Calculated properties

- As2Te2S(10-17) in R-3m, Te-terminated, with As beneath, from the bulk band edges: HSE06 hybrid DFT electron affinity 4.33 eV
- AgCuAl2Te4 in I-42m, Si(Al): r²SCAN+rVV10 with HSE06 band edges emission width at 300 K (hole capture at charge 0) 0.26 eV
- 4H-SiC, Fe(i): r²SCAN with HSE06 band edges unpaired electrons (charge +2) 0.00, unpaired electrons (charge 0) 2, unpaired electrons (charge -1) 1, unpaired electrons (charge -2) 0.00
- Ca4YIn5(001) in P4/mmm, In-terminated, with Ca, In and Y beneath and, on the other side, Ca-terminated, with In, Ca, In, Ca, In and Y beneath: r2SCAN meta-GGA mean surface energy 0.92 J/m², mean tensile surface stress averaged over directions 0.9 N/m
- MoCo2B4(011) in Immm, terminated by a half-occupied layer of Mo, with Co beneath: r2SCAN meta-GGA work function 4.45 eV
- CoSn(BO3)2(01-12) in R-3, terminated by a half-occupied layer of O, with a half-occupied layer of B2O2, a half-occupied layer of O and CoSn beneath, from the bulk band edges: r²SCAN+U ionization potential 7.79 eV
- B1 SrO, Na(Sr), in the growth that favours it most: r²SCAN with HSE06 band edges (remark: further charges may be stable) formation energy with Fermi level in mid gap -0.59 eV
- Mg6SeS5 in C2/m, V(Mg), site 8j at 0.24 0.33 0.75: r²SCAN with HSE06 band edges zero phonon line (electron capture at charge -1) 2.59 eV, relaxation energy (electron capture at charge -1) 0.55 eV, mean phonon energy (electron capture at charge -1) 34 meV, lower bound on the Huang Rhys factor (electron capture at charge -1) 16.1, classical barrier to nonradiative capture (electron capture at charge -1) 1.89 eV, emission peak if radiative (electron capture at charge -1) 2.04 eV
- KBaYSi2O7 in P2_1/c, N(O), site 4e at 0.18 0.7 0.76: r²SCAN with HSE06 band edges (remark: further charges may be stable) emission width at 300 K (electron capture at charge 0) 0.81 eV
- CdTc2O8 in P-3m1: r²SCAN+rVV10 formation energy -1.49 eV per atom
- Cd(HF)(AsF6)2 in P2_1/c, In(Cd), in the growth that favours it most: r²SCAN with HSE06 band edges formation energy with Fermi level at valence band top (charge +1) -3.85 eV, formation energy with Fermi level at valence band top (charge 0) 1.67 eV, formation energy with Fermi level at valence band top (charge -1) 7.21 eV
- Lu6WO12 in R-3, F(O), site 18f at 0.03 0.22 0.4: r²SCAN with HSE06 band edges emission width at 300 K (hole capture at charge 0) 0.65 eV
- Si3C in P-4m2, migration of the Si vacancy, path: the easiest: r²SCAN on a learned potential's paths migration barrier 1.75 eV
- Ir3Si7(211) in Im-3m, terminated by 2 Si, with Ir3Si3 beneath, from the bulk band edges: HSE06 hybrid DFT ionization potential 4.60 eV
- argyrodite-type Ag7TaS6 in Pc, F(S), site 2a at 0.94 0.25 0.36, in the growth that favours it most: r²SCAN with HSE06 band edges formation energy with Fermi level at valence band top (charge +1) 0.06 eV, formation energy with Fermi level at valence band top (charge -1) 3.14 eV
- BiScO4 in Cmmm, Gd(Bi): r²SCAN with HSE06 band edges zero phonon line (electron capture at charge -1) 0.97 eV, relaxation energy (electron capture at charge -1) 0.81 eV, mean phonon energy (electron capture at charge -1) 50 meV, lower bound on the Huang Rhys factor (electron capture at charge -1) 16.1, classical barrier to nonradiative capture (electron capture at charge -1) 0.01 eV
- CsErCdTe3 in Cmcm, Ba(Cs): r²SCAN+rVV10 with HSE06 band edges zero phonon line (hole capture at charge -1) 1.74 eV, relaxation energy (hole capture at charge -1) 0.65 eV, mean phonon energy (hole capture at charge -1) 12 meV, lower bound on the Huang Rhys factor (hole capture at charge -1) 54.9, classical barrier to nonradiative capture (hole capture at charge -1) 0.46 eV, emission peak if radiative (hole capture at charge -1) 1.09 eV
- zircon-type LuVO4 in I41/amd, Cl on O's site: r²SCAN with HSE06 band edges (remark: further charges may be stable) unpaired electrons (charge +1) 0.00, unpaired electrons (charge 0) 1
- ZnTe in F-43m, In migration by the interstitial mechanism, zinc-blende, charge +1: r2SCAN meta-GGA (remark: The lowest form's or the saddle's largest moves, in the smaller cell and then in HSE06, add up to over 0.8 Å, so HSE06's value is less sure) migration barrier (in all three dimensions) 0.89 eV
- ZrRh3B(100) in Pm-3m, terminated by a half-occupied layer of ZrRh, with Rh2B beneath: r2SCAN meta-GGA tensile surface stress averaged over directions 3.0 N/m
- KNbOBr4 in C2: r²SCAN+rVV10 energy above hull 0.0 meV/atom, cohesive energy 4.06 eV/atom, density 4.10 g/cm³
- NaP in P212121, C on P's site, site 4a at 0.11 0.56 0.53: r²SCAN with HSE06 band edges zero phonon line (hole capture at charge -1) 0.90 eV, relaxation energy (hole capture at charge -1) 0.36 eV, mean phonon energy (hole capture at charge -1) 20 meV, lower bound on the Huang Rhys factor (hole capture at charge -1) 17.6, classical barrier to nonradiative capture (hole capture at charge -1) 0.20 eV, emission peak if radiative (hole capture at charge -1) 0.54 eV
- MgAl2S4 in R-3m, S(Al), in the growth that favours it most: r²SCAN+rVV10 with HSE06 band edges formation energy with Fermi level in mid gap 1.11 eV
- Ca3Si8P14 in P2_1/c, C(P), site 4e at 0.42 0.68 0.72, in the growth that favours it most: r²SCAN with HSE06 band edges formation energy with Fermi level in mid gap 1.30 eV